DFT results

r2SCAN run on Ni₃Bi₂Se₂ (space group R3̄m) finished: per-atom electron population of the occupied Se(4p) states = 4.5, DOS-weighted average of E − E_F over occupied Se 4p states = -4.70 eV
r2SCAN run on Pd4Zn2GaSn (space group P4/mmm) finished: per-atom electron population of the occupied Pd(4d) states = 9.4, DOS-weighted average of E − E_F over occupied Pd 4d states = -3.52 eV, per-atom electron population of the occupied Zn(3d) states = 10, DOS-weighted average of E − E_F over occupied Zn 3d states = -7.76 eV, per-atom electron population of the occupied Ga(4s) states = 1.2, DOS-weighted average of E − E_F over occupied Ga 4s states = -7.50 eV
r2SCAN run on La₁₁Mn₃C₁₈ (space group R3̄) finished: per-atom electron population of the occupied La(5d) states = 1.8, band center ε_5d − E_VBM of occupied La states = -2.83 eV, per-atom electron population of the occupied La(4f) states = 0.2, band center ε_4f − E_VBM of occupied La states = -1.90 eV, per-atom electron population of the occupied Mn(3d) states = 5.8, band center ε_3d − E_VBM of occupied Mn states = -1.74 eV
r2SCAN run on Li₂LaCeO₂Se₂ (space group P4mm) finished: per-atom electron population of the occupied Ce(4f) states = 1.2, band center ε_4f − E_VBM of occupied Ce states = -0.50 eV, per-atom electron population of the occupied O(2p) states = 4.7, band center ε_2p − E_VBM of occupied O states = -4.68 eV, per-atom electron population of the occupied Se(4p) states = 5.1, band center ε_4p − E_VBM of occupied Se states = -3.47 eV